Calculated properties

r2SCAN meta-GGA gives substitutional Si on the B site at the As-core 30° Shockley partial in cubic boron arsenide in F-43m (Burgers vector 1/6⟨112⟩, line along ⟨110⟩, glide plane (111), core structure: glide set, with its core atoms paired along the line, one defect per 13.5 Å of line) a shortest bond length of Si at the dislocation core in the -1 charge state of 2.26 Å, a q_Löwdin(Si) at the dislocation core, defect charge q = -1 of 0.28 e, a distance of the lowest-energy site from the dislocation core centre, charge state -1 of 1.6 Å and an excess Voronoi volume, in the undecorated dislocation core, of the lowest-energy site for defect charge -1 of -0.2 %.